Calculated properties

When gaseous NbH2 (name: niobium dihydride) is calculated with binary-encounter-Bethe (BEB) theory on Hartree-Fock orbitals with an ωB97M-V threshold (remark: not checked against measurements; its ionization threshold is unsure; Hartree-Fock's electronic state may differ from DFT's), the electron-impact TICS at 8 eV is 0.0696 Å², the electron-impact TICS at 10 eV is 0.443 Å², the electron-impact TICS at 12 eV is 1.22 Å², the electron-impact TICS at 15 eV is 2.66 Å², the electron-impact TICS at 20 eV is 4.39 Å² and the electron-impact TICS at 30 eV is 6.13 Å².
When gaseous LaCp3 (name: tris(cyclopentadienyl)lanthanum) is calculated with binary-encounter-Bethe (BEB) theory on Hartree-Fock orbitals with an ωB97M-V threshold (remark: not checked against measurements; its ionization threshold is unsure; Hartree-Fock's electronic state may differ from DFT's), the electron-impact TICS at 8 eV is 0.0785 Å², the electron-impact TICS at 10 eV is 1.83 Å², the electron-impact TICS at 12 eV is 4.28 Å², the electron-impact TICS at 15 eV is 7.89 Å², the electron-impact TICS at 20 eV is 15.4 Å² and the electron-impact TICS at 30 eV is 26.5 Å².
We ran binary-encounter-Bethe (BEB) theory on Hartree-Fock orbitals with an ωB97M-V threshold on gaseous As(OMe)2 (name: dimethoxoarsenic) (remark: not checked against measurements) and found that its electron-impact TICS at 8 eV is 0.0239 Å², its electron-impact TICS at 10 eV is 0.309 Å², its electron-impact TICS at 12 eV is 0.610 Å², its electron-impact TICS at 15 eV is 1.56 Å², its electron-impact TICS at 20 eV is 3.77 Å² and its electron-impact TICS at 30 eV is 7.50 Å².
We ran binary-encounter-Bethe (BEB) theory on Hartree-Fock orbitals with an ωB97M-V threshold on gaseous MoCpCl(CO) (name: carbonylchloro(cyclopentadienyl)molybdenum) (remark: not checked against measurements; Hartree-Fock's electronic state may differ from DFT's) and found that its electron-impact TICS at 8 eV is 0.0750 Å², its electron-impact TICS at 10 eV is 0.411 Å², its electron-impact TICS at 12 eV is 1.33 Å², its electron-impact TICS at 15 eV is 3.48 Å², its electron-impact TICS at 20 eV is 7.59 Å² and its electron-impact TICS at 30 eV is 13.9 Å².